First-principles data

unpassivated silicon (100) in the p(2×2) tilted-dimer structure, C atom (bonded to 3 H and N; one of 6 alike) of intact adsorbed ZrCp(NMe2)3, adsorbed at a surface density of 0.85 × 10¹⁴ per cm² by HSE06 ΔSCF on r2SCAN+rVV10 geometries (remark: its lab check passed, but had no case like this; partly dissociated, with a bond stretched by over 18%) -> carbon 1s ionisation energy referred to the adsorbate-free surface's vacuum level after calibration against a single measured line 291.26 eV
aqueous-phase [WO3(OH)]−, singlet with a tetrahedral ligand arrangement by ωB97M-V/SMD//B3LYP-D4 with no outer waters -> smallest Wiberg bond order between W and an oxo ligand 1.46, highest W–oxo Wiberg bond order 1.48, Wiberg index W_W–OH 0.77
Sc4Ir7Ge6 (Im-3m), relaxed using the r2SCAN functional by r2SCAN + Boltzmann transport with a constant mean free path (remark: this method missed its lab check; the bands' parts of the mean Hall coefficient nearly cancel, so unequal scattering could change even its sign) -> low-field Hall coefficient R0 at T = 295 K -0.654 ×10⁻¹⁰ m³/C
NH at an sulfur site in freestanding monolayer 2H-WS2 by dielectric-dependent range-separated hybrid r2SCAN -> stable defect charge q (EF = midgap) 0.00 e, only stable charge state 0.00 e
IrAl (Pm-3m), randomly located iridium vacancy defects (V_Ir), 6% of Ir sites, equivalent to 2.8 per 100 total lattice sites by r2SCAN on PBEsol geometries -> DOS at EF 0.15 states/(eV atom)
an O vacancy with added H and F near the interface of amorphous HfO2 on amorphous InGaZn4O7, 0.6 Å into the amorphous InGaZn4O7 from interface 1 by r2SCAN meta-GGA (remark: one site in one model; shallow levels aren't counted) -> most stable charge state over the full EF range of the a-InGaZn4O7 bandgap 2 e
an adlayer of Cp on Si-terminated TaSi2(10-12), 2.04 nm² cell by rev-vdW-DF2 -> work function at a coverage of 3.9 per nm² 4.14 eV, adsorbate Bader charge, averaged over the adlayer, at 3.9 adsorbates/nm² -0.73 e, work function at a coverage of 4.9 per nm² 4.00 eV, adsorbate Bader charge, averaged over the adlayer, at 4.9 adsorbates/nm² -0.83 e
reaction [Mn(H2O)6]²⁺ + C6H5N3 ⇌ [Mn(C6H5N3)(H2O)5]²⁺ + H2O in aqueous solution, ligand, in any protonation state: benzotriazole by LC-ωPBE-D3(BJ)/SMD//B3LYP-D4 with no outer waters (remark: the same calculation in ωB97M-V/SMD missed its lab check; the method's mean absolute error on like measurements is 8.8 log units) -> base-10 logarithm of the binding constant K at 25 °C 0.2